First-principles data

crystal	space group	theory	result	measured
monoclinic AgPt2Se4	P2/m	r2SCAN meta-GGA	density 8.64 g/cm³; energy above competing phases 19 meV/atom; cohesive energy 3.84 eV/atom	-
orthorhombic Tb2Fe2NiSi5	Ibam	r2SCAN meta-GGA	density 6.95 g/cm³; energy above competing phases 52 meV/atom; states at Fermi level 0.38 per eV per atom	-
triclinic KIn3Cr2VCl12	P1	r2SCAN meta-GGA	density 3.47 g/cm³; cohesive energy 3.29 eV/atom	-
CuMg8Mn7O24	P-1	r2SCAN+U	density 4.40 g/cm³; energy above competing phases 27 meV/atom	-
tetragonal Pd2Cu10AgAu11	P4/mmm	r2SCAN meta-GGA	density 14.60 g/cm³; energy above competing phases 20 meV/atom; cohesive energy 3.72 eV/atom; states at Fermi level 0.28 per eV per atom	-
tetragonal BaCa2Zn3Te2O12	I41/acd	r2SCAN meta-GGA	density 5.44 g/cm³; energy above competing phases 33 meV/atom; cohesive energy 4.51 eV/atom	-
orthorhombic Cs3AuO	Pnma	r2SCAN meta-GGA	density 5.42 g/cm³; energy above competing phases 67 meV/atom; cohesive energy 2.44 eV/atom	-
ThPaO4	Fd-3m	r2SCAN meta-GGA	density 10.28 g/cm³; energy above competing phases 10 meV/atom; cohesive energy 7.95 eV/atom	-
tetragonal AcNi2As2	I4/mmm	r2SCAN meta-GGA	density 8.78 g/cm³; energy above competing phases 38 meV/atom; cohesive energy 4.56 eV/atom; states at Fermi level 0.61 per eV per atom	-
hexagonal HgSc2Hf2N3	P63/mmc	DFT-LDA	density 10.76 g/cm³; energy above competing phases 67 meV/atom; states at Fermi level 0.52 per eV per atom	-
MgAg7BeIn23As16Se16	P-42m	HSEsol	density 5.66 g/cm³; energy above competing phases 18 meV/atom	-
triclinic Sr2CuNi2GaTe2O12	P-1	r2SCAN+U	density 5.43 g/cm³; energy above competing phases 50 meV/atom	-
ZrSiTe	P4/nmm	r2SCAN meta-GGA	density 5.87 g/cm³; cohesive energy 5.11 eV/atom; states at Fermi level 0.228 per eV per atom	density 6.309 g/cm³ (tetragonal, X-ray density from lattice parameters)
Tl2Sr4O7	Cmcm	r2SCAN meta-GGA	density 6.90 g/cm³; energy above competing phases 50 meV/atom; cohesive energy 4.53 eV/atom	-
tetragonal CsTb3Ni8As8	P4/mmm	r2SCAN meta-GGA	density 7.88 g/cm³; energy above competing phases 58 meV/atom; states at Fermi level 0.43 per eV per atom	-
monoclinic Cs4CdSb4As10	C2	r2SCAN+rVV10	density 4.13 g/cm³; energy above competing phases 84 meV/atom; cohesive energy 2.72 eV/atom	-
tetragonal Li5AgAs2	I-42d	r2SCAN+rVV10	density 4.15 g/cm³; cohesive energy 2.82 eV/atom	-
tetragonal CsNa2Ba2H5I2	I4/mmm	r2SCAN meta-GGA	density 4.00 g/cm³; energy above competing phases 55 meV/atom; cohesive energy 2.62 eV/atom	-
PdAg	R-3m	r2SCAN meta-GGA	density 11.14 g/cm³; energy above competing phases 38 meV/atom; cohesive energy 3.52 eV/atom; states at Fermi level 0.59 per eV per atom	-
orthorhombic RbLi2Bi	Pmmn	r2SCAN+rVV10	density 4.18 g/cm³; cohesive energy 2.25 eV/atom	-
rhombohedral Zr2TeI2	R-3m	optB86b-vdW	density 6.72 g/cm³	-
hexagonal Pt5Al	P-62m	r2SCAN meta-GGA	density 18.45 g/cm³; energy above competing phases 101 meV/atom; cohesive energy 5.73 eV/atom; states at Fermi level 0.79 per eV per atom	-
monoclinic Ca4Cu5Ag	C2/m	r2SCAN meta-GGA	density 4.74 g/cm³; cohesive energy 3.19 eV/atom; states at Fermi level 0.48 per eV per atom	-
Ca3Al2As2P2	C2/c	r2SCAN meta-GGA	density 3.08 g/cm³; energy above competing phases -17 meV/atom; cohesive energy 4.08 eV/atom	-
K3Sc3PoSe5	P21/m	r2SCAN meta-GGA	density 4.31 g/cm³; energy above competing phases 14 meV/atom; cohesive energy 4.21 eV/atom	-
orthorhombic Y5Rh2Te2	Cmce	r2SCAN+rVV10	density 6.48 g/cm³; energy above competing phases 16 meV/atom; cohesive energy 5.38 eV/atom; states at Fermi level 0.47 per eV per atom	-
Cu16CdBe7SnSi7Te32	Cm	HSEsol	density 5.79 g/cm³; energy above competing phases 28 meV/atom	-
trigonal Lu2O2S	P-3m1	r2SCAN+rVV10	density 9.04 g/cm³; energy above competing phases -105 meV/atom; cohesive energy 7.11 eV/atom	density 9.02 g/cm³ (hexagonal)
triclinic Dy5Mo(BO3)6	P-1	r2SCAN meta-GGA	density 6.06 g/cm³	-
monoclinic GaB4As5	C2	r2SCAN+rVV10	density 5.35 g/cm³; energy above competing phases 97 meV/atom; cohesive energy 4.44 eV/atom	-
monoclinic Ga10SbP9	Cm	r2SCAN+rVV10	density 4.38 g/cm³; energy above competing phases 37 meV/atom; cohesive energy 3.70 eV/atom	-
rhombohedral Li2MgHf2N4	R-3m	r2SCAN meta-GGA	density 7.96 g/cm³; energy above competing phases 9 meV/atom; cohesive energy 5.60 eV/atom	-